Crystal & Symmetry & Case & Functional & Remark & Result \\
\hline
a-InGaZnO$_4$ model prepared by cooling at 270 K/ps & - & O atom (bonded to 2 In and 1 Ga; to 3 In and 1 Ga without the defect; 3.11 Å from the defect) at an O vacancy (charge 0; the missing O was bonded to 2 In and 1 Ga; nearest metals In at 1.7 Å, In at 1.8 Å, Ga at 2.4 Å, Ga at 3.5 Å and In at 3.7 Å) & r²SCAN & not checked against measurements; a learned potential made the glass; includes a lasting rearrangement of the glass; with the core hole its sign may differ & ΔE$_B$(O 1s, initial state) with respect to the pristine-film O average 0.10 eV; change in the atom's initial-state O 1s binding energy on introducing the defect 0.07 eV \\
substitutional N at the O site in a-InGaZnO with In:Ga:Zn = 1:1:4 & - & mean over sites & r²SCAN & a learned potential made the glass; not checked against measurements, and a related check on crystals missed; the RPA puts such levels lower in energy & transition level (+/-) below E$_c$ 0.61 eV \\
adsorbate-free AlN(10$\bar{1}$0) & - & reaction H2O(g) → OH* + H* (dissociative adsorption; OH goes to the Al atom and H to the N atom) at two bonded surface atoms (bare Al and bare N), 1.23 nm² cell & HSE06-D3(BJ)//r2SCAN+rVV10 & not checked against measurements & reaction energy from separated reactants to product -3.14 eV \\
NEt3 adsorbed on 4H-SiC(0001), with one OH on each top Si atom & - & coverage 1.02 per nm², intact & ωB97M-V//r2SCAN+rVV10 & not checked against measurements; an idealized termination & E$_{ad}$ (negative values indicate attraction to the surface) -0.65 eV \\
ionizing electron–molecule collision e + Si(SiCl$_3$) → SiCl$_3$ + Si⁺ + 2e in the gas phase & - & - & CCSD(T)//ωB97X-D3(BJ) & not checked against measurements & thermochemical threshold at 0 K 10.80 eV \\
decomposition of chemisorbed or physisorbed AlF$_3$ to surface-bound AlF$_2$ and F on Al/Ir-terminated IrAl(110) & - & - & r2SCAN+rVV10//rev-vdW-DF2 & the same calculation in rev-vdW-DF2 missed its lab check & activation energy from the adsorbed reactant 0.88 eV; saddle-point energy with respect to the gaseous reactant -1.61 eV \\
Ti-doped m-ZrO$_2$ (P21/c), 12.5 cat% Ti & - & clamped to the polar phase's (111) plane at 0% biaxial strain, in its own lowest orientation, one quasi-random Zr28Ti4O64 cell & r2SCAN+rVV10 & the monoclinic phase is strongly distorted & mean BEC of Ti 5.40 e; mean BEC of Zr 5.41 e; mean BEC of O -2.70 e \\
Mo & Im$\bar{3}$m & under a constant hydrostatic pressure of 4 GPa, in tension along [111], other stresses relaxed, stress and strain counted from the hydrostatic state & r²SCAN & - & lateral strain ε$_{lat}$ parallel to [1$\bar{1}$0] at 15% axial extension -4.3 %; lateral strain ε$_{lat}$ parallel to [1$\bar{1}$0] at 17.5% axial extension -4.9 %; lateral strain ε$_{lat}$ parallel to [1$\bar{1}$0] at 20% axial extension -5.5 %; lateral strain ε$_{lat}$ parallel to [1$\bar{1}$0] at 22.5% axial extension -6.0 %; lateral strain ε$_{lat}$ parallel to [1$\bar{1}$0] at 25% axial extension -6.7 %; lateral strain ε$_{lat}$ parallel to [1$\bar{1}$0] at 27.5% axial extension -7.4 % \\
second transition state in the aqueous oxidation of the Si-Ge bond of Si(SiH3)2(OH)-GeH3 (a cluster model of SiGe) by H2O2 & - & 3 further explicit waters, etchant at 1 mol/L, multistep oxidation; at this point: H transfer & B3LYP-D4/C-PCM & - & r(Si–Ge_leaving) 2.573 Å; magnitude of the imaginary vibrational frequency 555 1/cm \\
the product complex of the gas-phase ligand exchange Ir(CH2CHCH2)(CO)3 + SiH2Cl2 → IrCl(CO)3 + SiH2ClCH2CHCH2 & - & singlet & PW6B95-D3(BJ)//ωB97X-D3(BJ) & not checked against measurements & enthalpy relative to the separated reactants at 298 K -11.3 kJ/mol \\
amorphous Al2O3 between Pt(111) electrodes & - & Al atom (bonded to 3 O at 1.80 to 1.86 Å and 2 Pt at 2.45 to 2.83 Å; 2.2 Å into the amorphous Al2O3 from the electrode's outer plane) in a stack & LAK ΔSCF on r2SCAN geometries & atoms' shifts narrowly missed their lab check; one small model of the interface; the shift's zero is unsure by a few tenths of an eV; the frozen core made Al's shifts 12% off in test molecules & aluminum 2p binding energy minus its average over the amorphous Al$_2$O$_3$ region 3 to 5.5 Å away from the metal -0.39 eV \\
borophosphosilicate glass with a 3:2:14 molar ratio of boron to phosphorus to silicon (model composition Si$_{28}$B$_6$P$_4$O$_{75}$) & - & reaction P-O + H2 → P-H + H-O of one molecule with one P-O bond, at one 1.56 Å bond picked for a low transition state, with the attacked P bonded to 4 O, and the leaving O to 1 P and 1 Si at an angle of 152° to the bond & PBE0-D3(BJ) on r2SCAN+rVV10 geometries & barely checked against measurements; the glass is a bond-switching model; other bonds change too; probably about 0.2 eV too low, to judge by coupled cluster on molecules; the highest of 3 saddles; the H passes by way of another atom; a higher saddle may lie on the way & relative TS energy ΔE$_{TS}$ (w.r.t. the gas-phase reactant and guest-free glass) 1.58 eV; activation barrier ΔE‡ referenced to the molecule's most stable precursor state at the bond 1.31 eV \\
WOCl adsorbed on Si-terminated tetragonal WSi2(112) & - & - & rev-vdW-DF2 & this method missed its lab check on binding energies & free energy of adsorption with harmonic vibrational contributions at 200 °C and 10 Pa -4.62 eV; free energy of adsorption with harmonic vibrational contributions at 300 °C and 10 Pa -4.32 eV; free energy of adsorption with harmonic vibrational contributions at 400 °C and 10 Pa -4.03 eV \\
W(CH$_3$)$_6$* → W(CH$_3$)$_5$* + CH$_3$* on W(110) & - & - & RPBE//rev-vdW-DF2 & - & saddle-point energy with respect to the gaseous reactant 0.49 eV \\
NiSi & Pnma & interstitial He, most stable site, He next to 4 Si and 6 Ni, He taken from He gas & r²SCAN & not checked against measurements & E$_{sol}$ (no ZPE) 3.97 eV; heat of solution with zero-point correction 4.10 eV \\
β-phase Si$_3$N$_4$(0001) covered by 6.0 OH and 6.0 NH per nm² & - & tetrakis(tert-butoxo)hafnium adsorbed, 1.50 nm² cell & HSE06-D3(BJ)//r2SCAN+rVV10 & not checked against measurements; the slab has a lower form & adsorption energy for molecular (undissociated) adsorption, negative if favorable -1.08 eV \\